Simulation summary

In the lab, CdSe (wurtzite, P63mc) shows an ionisation energy of 6.62 eV ((110) face, photothreshold). the (110) CdSe surface (space group #136) (7.9 Å film) was studied in DFT (r2SCAN), where its ionisation energy equals 6.3 eV.
the (110) Fe3Co3Pt2Ni2 surface (space group #99) (7.9 Å film) was studied in hybrid DFT (HSE06), where its E_vac − EF equals 4.7 eV.